Q: What does r2SCAN+rVV10 give for the reaction Ga(CH3)2* → GaCH3* + CH3* (decomposition of an adsorbed fragment; the group's CH3 moves to a surface Ga atom that is three or more bonds from its site, and its Ga atom bonds to a surface Sb atom that is two bonds from its site) at two bonded surface atoms (Ga-CH3 and Sb-Ga(CH3)2) on GaSb (110) surface, otherwise clean (surface supercell of 1.58 nm²)?
A: The C-Ga bond length of the newly formed bond in the product is 1.99 Å and the Ga-Sb bond length of the newly formed bond in the product is 2.75 Å.